crystal	symmetry	method	remark	mixing energy relative to In$_{5}$NP$_{2}$Sb$_{2}$ and In$_{5}$NAs$_{2}$Sb$_{2}$ in the R3m structure [meV per atom]
In$_{5}$NAsPSb$_{2}$	#6	DFT-PBEsol	doubtful: the cell and its end members may not have kept one structure	0.548